First-principles data

[PBEsol] Ag3Tl2BiO6 (C2/m): mh* (harmonic average over directions) = 2.113 m0, isotropic shear modulus μ (Hill approximation) = 20.54 GPa, Young's modulus (Voigt–Reuss–Hill average) = 57.66 GPa, max. Γ phonon freq. (computed cell) = 530.2 1/cm, νH = 0.404, longitudinal wave speed cL in a polycrystal = 3.851 km/s
[HSE06] tetragonal In2S2Se (I4_1md) (remark: doubtful): mh* (harmonic average over directions) = 0.945 m0
[HLE17] Mg3GeN3 (R-3): mh* (harmonic average over directions) = 1.206 m0
[vdW-DF3-opt2] monoclinic ZrSeS4 (P2/m) (remark: doubtful): mh* (harmonic average over directions) = 0.206 m0
[PBEsol] RbNa2CuO2 (Pnnm) (remark: doubtful): mh* (harmonic average over directions) = 4.545 m0
[r²SCAN+D3(BJ)] monoclinic YLu2F3Br6 (C2/m): mh* (harmonic average over directions) = 1.752 m0, max. Γ phonon freq. (computed cell) = 521.9 1/cm, excess enthalpy over a mechanical mixture of Immm YFBr2 and Immm LuFBr2 = 0.094 meV per atom
[r2SCAN] monoclinic Sc2SiGeO7 (Cm) (remark: doubtful): mh* (harmonic average over directions) = 2.942 m0
[r2SCAN] rhombohedral YGaSe2 (R-3m): mh* (harmonic average over directions) = 0.213 m0